Computed values

compound, case, method, remark, result
"monoclinic ZrO₂(1̄11), starting from the bare surface, with 2 Cl put in place of O at 5.3 per nm²", "recoil ejection of ZrCl3 from the surface, single trajectory, recoil energy 2.031 eV, whole ZrCl₃ group kicked along the outward surface normal, 3 Zr–Cl bonds to the surface, group's Zr atom 1.59 Å below the topmost atom, 1.33 nm² cell, 0 K", r2SCAN molecular dynamics, "may be off, as the trajectory didn't conserve energy well", angle of its flight from the normal (as the ZrCl4 comes clear) 32 degrees; kinetic energy of its lateral motion (as the ZrCl4 comes clear) 0.06 eV; kinetic energy of its rotation and vibration (as the ZrCl4 comes clear) 0.26 eV; kinetic energy of the slab (as the ZrCl4 comes clear) 0.22 eV; largest displacement in the slab (as the ZrCl4 comes clear) 1.04 Å
Si₀.₅Ge₀.₅(100)-(2×1):H surface (initially one H per dimer atom) with HCl added at a coverage of 3.3 nm⁻², "recoil ejection of Cl from the surface, outermost Cl atom with 1 Cl-Si bond to the surface, 4.246 eV recoil along the outward surface normal, 1.22 nm² cell, 0 K, single trajectory", r2SCAN molecular dynamics, -, angle of its flight from the normal (as the Cl3Si comes clear) 30 degrees; kinetic energy of its lateral motion (as the Cl3Si comes clear) 0.08 eV; kinetic energy of its rotation and vibration (as the Cl3Si comes clear) 0.50 eV; kinetic energy of the slab (as the Cl3Si comes clear) 0.17 eV; largest displacement in the slab (as the Cl3Si comes clear) 0.47 Å
"monoclinic HfO₂(1̄11), starting from the bare surface, with 2 Cl put in place of O at 5.3 per nm²", "recoil ejection of HfCl3 from the surface, single trajectory, recoil energy 1.694 eV, whole HfCl₃ group kicked along the outward surface normal, 3 Hf–Cl bonds to the surface, group's Hf atom 1.59 Å below the topmost atom, 1.31 nm² cell, 0 K", r2SCAN molecular dynamics, "may be off, as the trajectory didn't conserve energy well", angle of its flight from the normal (as the HfCl4 comes clear) 21 degrees; kinetic energy of its lateral motion (as the HfCl4 comes clear) 0.02 eV; kinetic energy of its rotation and vibration (as the HfCl4 comes clear) 0.11 eV; kinetic energy of the slab (as the HfCl4 comes clear) 0.25 eV; largest displacement in the slab (as the HfCl4 comes clear) 0.55 Å